First-principles data

rev-vdW-DF2 predicts that cyclo[CH(O)CHCHCHCH] adsorbed on W(110) has a shortest O–W bond length between adsorbate and surface of 2.10 Å, a shortest C–W bond length between adsorbate and surface of 2.13 Å, an O–C bond length in the adsorbate of 1.47 Å and a maximum C-C bond length within the adsorbate of 1.53 Å.
r2SCAN+rVV10 gives BuPO3H2 adsorbed on bare monoclinic WO3(001) (coverage 0.92 per nm², intact) a shortest bond from adsorbate O to surface W of 2.12 Å, a shortest H···O hydrogen-bond distance in O-H···O, adsorbate as donor of 1.69 Å, a largest change in d(P–O) from the free to the adsorbed molecule of -0.044 Å and a largest change in d(O–H) from the free to the adsorbed molecule of 0.025 Å.